Compound, Space group, System, Theory, Remark, Result
hexagonal La₂RhSi₃, P6/mmm, "Ge substitutional on Si (GeSi), 1 in 12", optB88-vdW, doubtful: it includes the strain energy of another functional's geometry, substitution energy 0.13 eV
(112̄0) trigonal N₃ScY₂ surface, P3̄m1, 6.7 Å film, r2SCAN+SOC, doubtful: it includes the strain energy of another functional's geometry, surface formation energy 2.22 J/m^2
RuIr5, P4/mmm, "(110) surface, 5.7 Å film", r2SCAN, -, nearest-neighbor distance averaged over all atoms 2.634 Å; vertical distance between the film's topmost and bottommost nuclei 3.671 Å; shortest interatomic contact 2.595 Å
monoclinic Al₅As₅In₂P₂, Cm, "neutral P on the In site (PIn) (next to 4 As), 42-atom cell, from the pure elements", r2SCAN, -, formation energy E_f 2.37 eV
(101̄0) trigonal Ag₇Cu₂ surface, P3̄m1, 9.8 Å film, r2SCAN, -, surface formation energy 0.99 J/m^2
triclinic N₃Zr₄, P1̄, "O substitutional on N (ON) (site 1 of 2), 1 in 12", HSE06, -, electronic DOS in a window of about ±0.4 eV centered on the Fermi energy 0.318 states/eV per atom
(1 0 0) monoclinic Co₂Ni₅Pd₂ surface, C2/m, 10.2 Å film, PBEsol, -, nearest-neighbor distance averaged over all atoms 2.416 Å; vertical distance between the film's topmost and bottommost nuclei 9.465 Å; shortest interatomic contact 2.334 Å
Sr4Cu3Ga, Pmm2, "neutral Sr vacancy (next to 7 Cu and 6 Sr), 32-atom cell", vdW-DF2, -, electronic DOS in a window of about ±0.4 eV centered on the Fermi energy 0.650 states/eV per atom
rhombohedral AlBaMgPd, R3m, -, LDA, -, electronic DOS in a window of about ±0.2 eV centered on the Fermi energy 0.808 states/eV per atom; average electron speed at the Fermi level 4.249 10⁵ m/s
TiWRu3Co3, P4mm, "neutral Ti-on-Co antisite (next to 6 Co, 2 Ru, 2 Ti and 2 W), 32-atom cell, from the pure elements", HSE06, doubtful: it includes the strain energy of another functional's geometry, formation energy E_f -0.99 eV
cubic AlO₆Sr₂Ti, Fm3̄m, "Ba substitutional on Sr (BaSr), 1 in 8", HSE06, -, substitution energy 0.56 eV
rhombohedral I₆InSr₂Tl, R3, "neutral missing I atom (VI) (site 1 of 2), 30-atom cell, from the pure elements", PBEsol, -, formation energy E_f 3.35 eV
tetragonal Al₂CoTa, P4/mmm, "neutral Al on the Co site (AlCo), 32-atom cell", r2SCAN, -, mean outward displacement of first-shell atoms from the defect site 0.103 Å; maximum host-atom displacement 0.103 Å
(1 0 0) tetragonal CaGeMg surface, P4/nmm, 13.1 Å film, HSE06, -, theoretical lowest direct bandgap 0.475 eV
trigonal Au₂BaLaSn₂, P3̄m1, -, PET-OMat-S (machine-learned potential), -, formation energy -0.79 eV atom⁻¹
orthorhombic Mn₂MoNi₂Pt₂W, Fmmm, -, PBEsol, doubtful, electronic DOS in a window of about ±0.4 eV centered on the Fermi energy 0.861 states/eV per atom; spin polarization ratio near the Fermi energy -13.66 %; largest local spin magnetic moment μ_spin 1.820 μ_B; MAE (positive for easy axis) 0.182 meV atom⁻¹; K_MCA (> 0 for an easy axis) 2.260 MJ/m³; element-resolved orbital moment for the most magnetic element 0.042 μ_B